crystal, space group, theory, mean atomic volume [A^3/atom]
NiPtAgCuTi4, No. 25, DFT-PBEsol, 14.5